With PET-OMat-S (machine-learned potential), we obtain for ordered In0.6Al0.4As0.8Sb0.2 (Imm2) a GH of 27.68 GPa, an E_Hill of 70.50 GPa, a Voigt-Reuss-Hill Poisson ratio ν_VRH of 0.274, a HV (empirical estimate) of 4.180 GPa, a longitudinal sound velocity vl (polycrystalline) of 4.297 km/s and a polycrystalline transverse sound velocity of 2.399 km/s.

With DFT-PBEsol, we obtain for Zn3CoN (P4/mmm) (+2% uniaxial strain along [001], other dimensions held) (remark: without LO-TO splitting) a highest optical phonon frequency at Γ of 674 cm^-1.

Calculations on CaPbCdO2Cl2 (Cm) with DFT-PBEsol yield a low-frequency dielectric constant of 15.

With DFT-PBEsol, we obtain for Mg4PtCuGe2 (P-6m2) a bulk modulus of 78 GPa.